DFT results

Compound & Symmetry & System & Theory & Result \\
\hline
Zr4B3C & Pm-3m & - & hybrid DFT (HSE06) & density of states within about 0.2 eV of the Fermi level 0.375 states/eV per atom \\
LiAu5 & P2/m & on the lattice of CuAu5 & DFT (PBEsol) & density of states within about 0.2 eV of the Fermi level 0.262 states/eV per atom \\
Fe2CoMn3Ni2 & R3m, #160 & - & DFT (r2SCAN) & density of states within about 0.2 eV of the Fermi level 0.808 states/eV per atom; spin polarisation near the Fermi level -61.79 %; largest spin moment on one atom 3.683 μB \\
Ge3Si2C & Cm & +2% biaxial strain in the (001) plane & DFT (PBEsol) & density of states within about 0.2 eV of the Fermi level 0.090 states/eV per atom; energy relative to the unstrained cell 8.269 meV/atom; mean in-plane stress, positive in tension 3.810 GPa \\